Computed values

According to r2SCAN meta-GGA, TiMn2 in P63/mmc has a lattice constant a of 4.985 Å and a lattice constant c of 7.910 Å. Measurements on it find a = 4.831, c = 7.939 Å (MgZn2 type, X-ray diffraction).